Simulation summary

formula & case & theory & remark & result \\
\hline
α-cristobalite SiO2(101) with 4.9 single silanols per nm² & etch step (*O)SiF3 + CF4(g) → *OCF3 + SiF4(g) (CF4 breaking the last Si-O back bond; once the site has reacted with 2 HF), 1.63 nm² cell & r2SCAN+rVV10 & so low a frequency is only rough & lower limit on the imaginary-mode frequency νi at the saddle point 150 1/cm \\
chd adsorbed on Mo(110) precovered with 10.7 H per nm² & 1.12 nm² cell, chd: 1,3-cyclohexadiene & r2SCAN+rVV10//rev-vdW-DF2 & the same calculation in rev-vdW-DF2 missed its lab check on clean surfaces & energy of adsorption (negative = exothermic) -2.66 eV; E_ads − E_ads(clean surface), positive if weaker 0.38 eV \\
a-InGaZnO4 model prepared by cooling at 270 K/ps & Ga atom (bonded to 4 O; 3.68 Å from the defect) at an O vacancy holding one H (charge +1; as H on metal; the missing O was bonded to 2 In and 1 Ga; nearest metals Ga at 1.5 Å, In at 2.2 Å, In at 2.7 Å, Ga at 3.5 Å and Ga at 3.6 Å) & HSE06 on r2SCAN geometries & such values missed their lab check; a learned potential made the glass; the sign means little, as η is near 1 & nuclear quadrupole coupling constant C_Q of ⁷¹Ga -15.2 MHz \\
bare Ru(0001) & reaction [C4H9S]* + AlMe2(OiPr) → Me* + [C4H9S]AlMe(OiPr) (AlMe2(OiPr) = isopropoxodimethylaluminium) at a full inhibitor layer of butanethiol (bound by BuSH → C4H9S* + ½ H2; 5.7 per nm²), 1.57 nm² cell, gas at 10 Pa & transition-state theory on rev-vdW-DF2//r2SCAN+rVV10 & not checked against measurements; from a constrained structure, not a true saddle; with estimated vibrations & Arrhenius activation energy referenced to the adsorbed state at 250 °C 2.38 eV; log10 of the first-order rate constant for reaction of the adsorbed species, in s⁻¹, at 250 °C -11.9; log10 of the reactive sticking coefficient at 250 °C -26.9 \\
freestanding (001)-oriented monoclinic HfO2 (P21/c) thin film with a thickness of 6 cation layers & each face with 2 O exchanged for NH per 26 Å² & r2SCAN+rVV10 & not checked against measurements & bulk-referenced out-of-plane strain between cation planes 1 and 2 (labeled from the surface, two-face average) -2.5 %; bulk-referenced out-of-plane strain between cation planes 2 and 3 (labeled from the surface, two-face average) 0.9 %; bulk-referenced out-of-plane strain between cation planes 3 and 4 (labeled from the surface, two-face average) 1.0 % \\
clean Si(100)-p(2×2) with buckled dimers & O atom (in OS; bonded to S, and to Si of the surface) of reacted SOCl2 (split into OS (on Si) and 2 × Cl (on Si)), adsorption density 0.85 nm⁻² & PBEsol ΔSCF on r2SCAN+rVV10 geometries & not checked against measurements; other products may be lower & O 1s core-level shift (CLS) from the line of O bound to S in gas-phase SOCl2 -2.87 eV \\